silicon in Fd3̄m, interstitial C at the Frank partial of vacancy type, Burgers vector 1/3⟨111⟩, line along ⟨110⟩, fault plane (111), core structure: 5/7 ring, with every atom fourfold, one defect per 15.4 Å of line | r²SCAN | nearest-neighbor distance of C in bulk, q = 0: 1.73 Å | Lowdin charge of C, bulk defect in charge state 0: -1.02 e | defect-induced volume change upon relaxation in the bulk, charge 0: 7.9 Å³
boron arsenide in F4̄3m, substitutional C on the As site at the B-core 30° Shockley partial, Burgers vector 1/6⟨112⟩, line along ⟨110⟩, glide plane (111), core structure: glide set, with its core atoms paired along the line, one defect per 13.5 Å of line | r²SCAN | nearest-neighbor distance of C in bulk, q = -1: 1.72 Å | Lowdin charge of C, bulk defect in charge state -1: -0.32 e